r²SCAN predicts that Si on the Ga site (11-fold site) in TiIrGa₅ in P4/mmm, no. 123 (x_Si = 10%) has a lattice constant c of 6.375 Å, a mean distance from the doped site to its 11 nearest neighbours of 2.761 Å and a change in volume per atom of -0.460 %. SevenNet-l3i5 (machine-learned potential) predicts that a neutral Ga vacancy defect (site 3 of 4) in Ga₄AlP₂As₃ in P1, no. 1 (relative to the pure elements, supercell of 30 atoms) has a defect formation energy of 2.73 eV. r²SCAN gives a neutral native Lu interstitial in Lu₂O₂Se in P6₃/mmc, no. 194 (simulation box of 30 atoms) a net spin moment of the cell of 1.004 μB and a largest spin moment on one atom of 0.024 μB. r²SCAN predicts that a neutral Sr vacancy defect in SrAl₂As₂ in R3̄m, no. 166 (relative to the pure elements, supercell of 35 atoms) has a defect formation energy of 3.24 eV.